Computed values

r2SCAN run on Ru5NiAl6 (P4/mmm) finished: mean atomic volume = 13.0 A^3/atom